{"compound": "Sb_4 on clean TaC(100)", "system": "most favorable lying-down configuration", "method": "r²SCAN+rVV10", "shortest Sb-Sb distance within the cluster [Å]": 2.85, "shortest distance to a surface Ta atom [Å]": 3.00, "net Bader charge on the cluster [e]": -0.81, "net Hirshfeld spin moment on the cluster [μB]": 0.0, "adhesion energy against the free cluster frozen in this shape (positive if bound) [eV]": 5.22}